| formula | symmetry | case | theory | result |
|---|---|---|---|---|
| HfZr3S8 | - | sheet | AM05 | E_form -1.51 eV/atom |
| NbVO4 | Cmmm | - | PBE | mean atomic volume 11.2 Å³/atom |
| MgCdGeSiO6 | R3 | +3% biaxial strain in the (0001) plane, other dimensions held | PBEsol | electron effective mass m* 0.27 m_e |
| ScRuGe | P-62m, no. 189 | - | LAK | N(E) within ~0.2 eV of EF 0.225 states/eV per atom |